DFT results

rev-vdW-DF2 gives B1 N1 (P-6m2) (-1.6% (0001) biaxial strain) an energy difference ΔE with respect to the unstrained lattice of 16.32 meV per atom and a mean in-plane stress (negative in compression) of -18.87 GPa.